Computed values

At the DFT (PBEsol) level, diffusion of the pair of substitutional Si and a vacancy on Rh sites along the Σ5 (310)[001] symmetric tilt grain boundary in CsCl-type RhAl (remark: not checked against measurements) shows an energy barrier to migration along [001] of 1.49 eV. At the HSE06 on r2SCAN geometries level, an O atom (bonded to 2 Ga and 2 Zn; 2.65 Å from the defect) at interstitial H (charge -1; as H on metal; nearest metals Ga at 1.6 Å, Zn at 1.9 Å, Ga at 3.0 Å, Ga at 3.3 Å and Ga at 3.6 Å) in a-Ga-Zn-O (cation ratio Ga:Zn = 2:1) (remark: such values missed their lab check; a learned potential made the glass; usually not the lowest form at this charge; includes a lasting rearrangement of the glass; the sign means little, as η is near 1) shows a ¹⁷O C_Q of -1.83 MHz. At the ωB97M-V/C-PCM//B3LYP-D4 level, the oxidation of Si(OH)2F–GeH3 (SiGe model cluster) at the Si–Ge bond by CH3COOOH(aq) (microsolvated by 3 additional H2O, c(etchant) = 1 mol/L, oxidation in multiple steps) (remark: this method missed its lab check; ωB97M-V's barriers for Ge and SiGe are far above those from measured etch rates) shows an overall free-energy barrier ΔG‡ (25 °C, largest climb from the reactants or any earlier minimum) of 71.7 kJ mol⁻¹ and a log10 of the Eyring rate constant per bond (s⁻¹) at 25 °C and 1 M etchant of 0.2. At the RPBE//rev-vdW-DF2 level, Ta(CH3OH)(CH3O)3(NH)* decomposition to Ta(CH3O)3(NH)* and CH3OH* over the N-terminated (10-11) facet of epsilon-TaN shows an E_a from the adsorbed reactant of 0.33 eV. According to DFT-LDA, a parallel bilayer of GaSe-type AlS in AbbA BccB stacking (registry given bottom first, anions in caps) (remark: not checked against measurements) has a valence-band maximum (VBM) vs. vacuum above the slab of -6.180 eV and a CBM vs. vacuum (top surface) of -4.468 eV. According to B3LYP-D4/C-PCM, the first intermediate in the aqueous cleavage of the Si-Si bond of Si(OH)3-Si(GeH3)3 (a cluster model of SiGe) by HF2⁻ (3 further explicit waters, etchant at 1 mol/L, associative path; at this point: adduct) has a Si–Si distance to the leaving group of 2.357 angstrom, a Si-F bond length (entering group) of 1.769 angstrom and an angle subtended at the central atom by the added group and the leaving group of 88 °. According to HSE06 ΔSCF on r2SCAN geometries, an In atom (with a share of the trapped electrons; neighbours O at 2.15, 2.18, 2.24, 2.27 and 2.30 Å; nearest metal In at 2.86 Å; 3.89 Å from the defect) at interstitial H (charge -1; as a hydroxyl; nearest metals Zn at 2.4 Å, In at 2.6 Å, In at 2.7 Å, In at 3.0 Å and In at 3.3 Å) in a-In–Ga–Zn–O with cation ratio In:Ga:Zn = 4:1:1 (remark: not checked against measurements; a learned potential made the glass; metals trap two of the electrons, and in HSE06 such forms are almost never as stable as charge +1; includes a lasting rearrangement of the glass; without the cell's charged background, about 0.2 eV higher per unit of positive charge) has a XPS chemical shift ΔE_b of the In 3d level relative to its mean in the defect-free film of -0.36 eV. At the DFT (PBEsol) level, the band of the symmetric Si-Cl stretch of Cl bonded to Ru and Si (mixed with the Ru-Si stretch of Si bonded to three Cl and Ru; one mode per cell) at the reacting site after the step SiCl4 → SiCl3* + Cl* on bare (0001)-oriented Ru (in-plane cell area of 1.0 nm²) (remark: the product may have lower forms) shows a ⟨d⟩ of the stretching bonds of 2.187 angstrom. According to HSE06 on r2SCAN geometries, P_Si at a 90° Si-core Shockley partial on the (0001) basal plane of SiC [No. 186] (4H polytype, Burgers vector 1/3⟨1-100⟩, line along ⟨11-20⟩, glide plane (0001), core structure: glide set, with the single-period reconstruction, one defect per 12.3 Å of line) (remark: not checked against measurements) has a stable q (core site, E_F − E_V = E_g/2) of 1 e, a lowest-formation-energy charge state in the bulk crystal, E_F at midgap of 1 e, an ε(+1/0) − E_VBM,bulk at the core of 1.87 eV and an ε(0/-1) − E_VBM,bulk at the core of 2.06 eV. According to PBEsol on HSE06 geometries, Ti-site Mo in rutile (TiO2) (charge -1, spin 3/2, about D2h symmetry, nucleus: O with 3 Ti at 1.93 to 2.02 Å, 3.48 Å from the atom with the most spin, mean of 4 alike) has an a_iso(¹⁷O) of -0.31 MHz, a ¹⁷O dipolar hyperfine coupling T (A∥ = a_iso + 2T) of -0.20 MHz and a Voronoi atomic spin population ρ of 0.000 electrons. At the PBEsol ΔSCF on r2SCAN+rVV10 geometries level, a C atom (in C4H12NSi; bonded to 3 H and N; one of 2 alike) of reacted SiMe2(NMe2)2 (split into C4H12NSi (on Hf and O) and C2H6N (on Hf)) on HfO2(-111) (monoclinic, clean surface) (adsorption density 0.76 nm⁻²) (remark: not checked against measurements; other products may be lower) shows a carbon 1s core-level shift (CLS) vs. the C atom with 3 H and one N as nearest neighbours in the free SiMe2(NMe2)2 molecule of 0.22 eV. According to PBEsol on HSE06 geometries, Mg on Hf's site next to Sr on Hf's site in HfZrO4 [Pc] (polar orthorhombic phase, Hf and Zr in alternate (001) planes, charge -1, spin 1/2, about C1 symmetry, nucleus: O with 2 Zr at 2.11 to 2.22 Å, 1 Hf at 2.18 Å, 1 Mg at 2.24 Å and 1 O at 2.40 Å, 3.14 Å from the atom with the most spin) (remark: this charge is never the stable one; the sign means little, as η is near 1) has a ¹⁷O nuclear quadrupole coupling e²Qq/h of -1.52 MHz. According to B3LYP-D4/C-PCM with no outer waters, the [Sc(C6H5O7)(H2O)4] species in an aqueous medium (distorted pentagonal bipyramidal, singlet, ligand bound by 1 alcohol O and 2 carboxyl O, protonated at carboxyl O; ligand, in any protonation state: citrate) has a largest harmonic vibrational wave number ν̃ of 3834 cm^-1. At the PBEsol + non-self-consistent spin-orbit coupling on rescaled r2SCAN geometries level, a free-standing 3.92 nm thick (0001) film of Ta2N [P-3m1] (24 atomic layers, both faces Ta-terminated and cut 1.26 Å above the next N layer, 300 K, current along [11-20]) (remark: not checked against measurements) shows a ballistic conductance per width G/W at -0.2 eV relative to the Fermi level of 30.6 G₀/nm, a ballistic conductance per width G/W at -0.1 eV relative to the Fermi level of 25.7 G₀/nm, a ballistic conductance per width G/W at +0.1 eV relative to the Fermi level of 28.0 G₀/nm and a ballistic conductance per width G/W at +0.2 eV relative to the Fermi level of 28.2 G₀/nm. According to harmonic transition-state theory on rev-vdW-DF2, the reaction SiCl4* → SiCl3* + Cl* on Si-terminated PtSi(011) (axes b < a < c) precovered with 5.1 F per nm² (1.58 nm² cell) (remark: this method missed its lab check on clean surfaces' barriers; the surface itself rearranges; the layer rearranges into a higher form than its reference, and a lower one may exist; may be too fast, as any rise to the separated fragments isn't counted) has a log10(k_f/s⁻¹) at 200 °C of -8.3, a log10(k_f/s⁻¹) at 300 °C of -4.7, a log10(k_f/s⁻¹) at 400 °C of -2.2 and a log10(s_r) at 300 °C, with s_r the reactive sticking coefficient without blocking by the layer of -17.8. According to r2SCAN with half a core hole, an O atom (neighbours Ga at 1.85 Å (which has 4 O), Ga at 1.93 Å (5 O), Zn at 2.12 Å (4 O), In at 2.25 Å (6 O); 3.6 Å from the defect) at an O vacancy (charge 0; the missing O was bonded to 2 In and 1 Ga; nearest metals In at 1.7 Å, In at 1.8 Å, Ga at 2.2 Å, Ga at 2.9 Å and In at 3.4 Å) in low-density non-crystalline InGaZnO4 (mass density 5.24 g/cm³) (remark: such values missed their lab check; a learned potential made the glass) has a ΔE_onset (O K-edge XAS, relative to the same atom without the defect) of -0.29 eV and an O K-edge XANES centroid shift (same atom, with defect minus without) of 0.34 eV. According to rev-vdW-DF2 on r2SCAN+rVV10 geometries, one N2 molecule in glassy La2Si2O7 (lowest-energy site in one cell, centered 2.37 Å from the nearest atom of the pristine glass, shortest contact N–O 2.40 Å) (remark: not checked against measurements; a learned potential made the glass) has a solution energy (relative to the free gas, negative if bound) of 0.66 eV. According to HISS, Sn replacing Ga near the interface of an amorphous HfO2 layer on amorphous InGa3Zn2O8 (0.4 Å into the amorphous InGa3Zn2O8 from interface 2, at a site bonded to 4 O, Fermi level at the VBM of amorphous InGa3Zn2O8, against grey Sn and α-Ga) (remark: one site in one model; not converged with the cell's size; a hybrid's energy for a metal is a doubtful reference; not checked against measurements) has a formation energy of the defect with charge q = -1 of 6.47 eV. At the DFT (r2SCAN) level, an H on metal at interstitial H (charge -1) in a-In–Ga–Zn–O with cation ratio In:Ga:Zn = 3:1:1 (remark: such values missed their lab check, which had only other elements; a learned potential made the glass; some sites aren't minima in HSE06; some sites include a lasting rearrangement of the glass; most sites probably have a lower form) shows a mean ²H abs(C_Q), 8 sites bonded to 1 In and 1 Zn of 0.058 MHz. At the PBEsol ΔSCF on r2SCAN geometries level, an O atom (bonded to 2 Hf at 2.02 to 2.15 Å and 1 Zr at 2.03 Å; 3.1 Å from the defect's centre; 4.2 Å into the orthorhombic Hf0.5Zr0.5O2 from the electrode's outer plane that the polarization points away from) at Si on Zr's site (3.2 Å into the orthorhombic Hf0.5Zr0.5O2 from the electrode's outer plane that the polarization points away from) in a stack of TiN(111)/orthorhombic Hf0.5Zr0.5O2/TiN(111) stack with 5.6 additional O atoms per nm² (remark: atoms' shifts narrowly missed their lab check; one small model of the interface; the oxide has a head-to-head domain wall) shows an O 1s chemical shift relative to the same atom in the absence of the defect of -0.52 eV, an O 1s core-level shift in the initial-state approximation, with respect to the same atom in the absence of the defect of -0.61 eV and a final-state contribution to the O 1s core-level shift relative to the same atom without the defect of 0.09 eV. According to DD-PBE0 on HSE06 geometries, O-site Te in B4 ZnO (charge +1, spin 1/2, about C1 symmetry, nucleus: Zn with 3 O at 1.93 to 1.94 Å and 1 Te at 2.53 Å, 2.53 Å from the atom with the most spin) has a zinc-67 nuclear quadrupole coupling constant (NQCC) of 33.8 MHz and a Voronoi atomic spin population ρ of 0.035 electrons. According to HISS, Al on Si's site next to a vacancy of N in β-Si3N4 [P63/m] (on the N site with 3 Si neighbours at a mean 1.73 Å, net spin 1 μB at charge +1 and 0 μB at charge 0) (remark: one charge is never the lowest (negative U); the carrier changes its orbital on the way; such barriers missed their lab check, and real ones can be far lower) has an electron capture barrier from Marcus theory (initial charge state +1) of 2.14 eV and an E_b (Marcus), hole capture, q = 0 of 0.05 eV. According to DFT (r2SCAN), a (0 0 1)-oriented SiO2 surface [No. 136] (rutile-type structure, 16.0 Å slab, relaxed in the 1×1 cell, cut between atomic planes 1.33 Å apart, with Si and O outermost on both sides, for the outermost O atom) (remark: may depend on the slab's thickness) has an outward relaxation relative to the bulk-terminated position of 0.13 angstrom, an in-plane shift Δr_∥ from the bulk lattice site of 0.19 angstrom, a partial charge from Bader analysis of -1.57 e and a shortest oxygen-silicon distance of 1.656 angstrom. According to DFT (PBEsol), HfO2 + 6.25 at.% Tm (cation basis), orthorhombic Pbca, antipolar, with 1.56% of O sites empty to balance the dopant charge (unstressed, disorder represented by a single Hf30Tm2O63 quasirandom cell) (remark: not checked against measurements) has an E − E_Pca2_1 of -10.7 meV per formula unit.